Computed values

When Mg2Hf2C [R-3m] is calculated with DFT-PBEsol (remark: doubtful: the cell is unstable against strain in DFT), the C11 is 147.4 GPa, the C12 is 86.35 GPa, the C13 is 22.94 GPa, the C33 is 151.8 GPa and the C44 is -288.4 GPa.
When Cu3LaAs2 [P-3m1] is calculated with PET-OMat-S (machine-learned potential), the C11 is 165.1 GPa, the C12 is 69.85 GPa, the C13 is 58.03 GPa, the C33 is 140.5 GPa and the C44 is -1.01 GPa.
We ran DFT-r2SCAN on AuYTe2 [P-3m1] (in the YAgTe2 lattice) and found that its C11 is 77.51 GPa, its C12 is 38.14 GPa, its C13 is 38.56 GPa, its C33 is 88.61 GPa and its C44 is -15.41 GPa.
When LiAuAl2Se4 [I-42m] is calculated with DFT-r2SCAN, the C11 is 71.85 GPa, the C12 is 50.68 GPa, the C13 is 41.07 GPa, the C33 is 69.71 GPa and the C44 is -6.77 GPa.
When Al2Mn2Y [I4/mmm] is calculated with MACE-MPA-0 (machine-learned potential) (remark: not the ground state), the C11 is 70.36 GPa, the C12 is 70.48 GPa, the C13 is 61.17 GPa, the C33 is 118.2 GPa and the C44 is 59.06 GPa.
We ran DFT-PBEsol on PdGeF6 [R-3m] (remark: doubtful: the cell is unstable against strain in DFT) and found that its C11 is 10.42 GPa, its C12 is 4.74 GPa, its C13 is 20.33 GPa, its C33 is 148.8 GPa and its C44 is 16.03 GPa.
When Ni3TiSiGe [P-6m2] is calculated with PET-OMat-S (machine-learned potential), the C11 is 11.07 GPa, the C12 is 384.6 GPa, the C13 is 64.83 GPa, the C33 is 327.0 GPa and the C44 is -8.32 GPa.
When KAlSe2 [I-42d] is calculated with PET-OMAD-S (machine-learned potential), the C11 is 65.98 GPa, the C12 is 23.09 GPa, the C13 is 19.53 GPa, the C33 is 21.46 GPa and the C44 is 13.92 GPa.
When Y2PN2 [I4/mmm] is calculated with MACE-MPA-0 (machine-learned potential) (remark: doubtful: the cell is unstable against strain in DFT), the C11 is 87.42 GPa, the C12 is 47.24 GPa, the C13 is 43.66 GPa, the C33 is 52.17 GPa and the C44 is -2.42 GPa.
When InCuCo3Sb [P3m1] is calculated with SevenNet-l3i5 (machine-learned potential), the C11 is 225.3 GPa, the C12 is 143.2 GPa, the C13 is 98.21 GPa, the C33 is 224.3 GPa and the C44 is 19.96 GPa.
We ran DFT-PBEsol on SnGe2SSe2 [P3m1] (remark: doubtful: the cell is unstable against strain in DFT) and found that its C11 is 108.2 GPa, its C12 is 24.16 GPa, its C13 is 32.70 GPa, its C33 is 55.69 GPa and its C44 is 5.00 GPa.
When Tl2MnF4 [I4/mmm] is calculated with N12 (remark: doubtful: the cell is unstable against strain in DFT), the C11 is 76.30 GPa, the C12 is 30.42 GPa, the C13 is 31.83 GPa, the C33 is 62.98 GPa and the C44 is -8.34 GPa.
We ran PET-OMat-S (machine-learned potential) on Rh2TaMg [Fm-3m] and found that its C11 is 186.1 GPa, its C12 is 187.2 GPa and its C44 is 79.71 GPa.
We ran SevenNet-l3i5 (machine-learned potential) on Zr2Pt6B [Fm-3m] and found that its C11 is 244.4 GPa, its C12 is 176.1 GPa and its C44 is -189.2 GPa.
When Sr2RuAlSe6 [Fm-3m] is calculated with MACE-MPA-0 (machine-learned potential), the C11 is 82.10 GPa, the C12 is 42.86 GPa and the C44 is -5.58 GPa.
When CdPbTe2 [P3m1] is calculated with MACE-MPA-0 (machine-learned potential), the C11 is 35.66 GPa, the C12 is 19.66 GPa, the C13 is 22.28 GPa, the C33 is 43.57 GPa and the C44 is -1.03 GPa.
When CaB2O3F2 [P31m] is calculated with SevenNet-0 (machine-learned potential), the C11 is 211.9 GPa, the C12 is 79.50 GPa, the C13 is 6.14 GPa, the C33 is 102.2 GPa and the C44 is -16.24 GPa.
We ran PET-OMat-S (machine-learned potential) on Bi2SnHg [P4/mmm] and found that its C11 is 21.90 GPa, its C12 is 12.34 GPa, its C13 is -13.99 GPa, its C33 is -58.41 GPa and its C44 is 9.62 GPa.
We ran PET-OMAD-S (machine-learned potential) on Pt2TiY [P4/mmm] (in the YHfPt2 lattice) and found that its C11 is 138.5 GPa, its C12 is 82.29 GPa, its C13 is 77.08 GPa, its C33 is -25.78 GPa and its C44 is 19.78 GPa.
We ran PET-OMat-S (machine-learned potential) on PdBiSn [R3m] and found that its C11 is 46.81 GPa, its C12 is 42.42 GPa, its C13 is 48.04 GPa, its C33 is 75.62 GPa and its C44 is 7.15 GPa.
We ran PET-OMat-S (machine-learned potential) on GaPdW4S8 [F-43m] and found that its C11 is 150.6 GPa, its C12 is 98.67 GPa and its C44 is -142.9 GPa.
When PbHg2ZnTe4 [I-4] is calculated with MACE-MPA-0 (machine-learned potential), the C11 is 39.48 GPa, the C12 is 29.19 GPa, the C13 is 29.35 GPa, the C33 is 39.01 GPa and the C44 is -0.43 GPa.
We ran DFT-r2SCAN on Ga2Ir3Ti [P4/mmm] (at 5 gigapascals) (remark: doubtful) and found that its C11 is 458.1 GPa and its C12 is 143.0 GPa.
When Pt3Zr5 [P-4m2] is calculated with EAM (force field), the C11 is 215.2 GPa, the C12 is 75.37 GPa, the C13 is 87.51 GPa, the C33 is 230.8 GPa and the C44 is 7.26 GPa.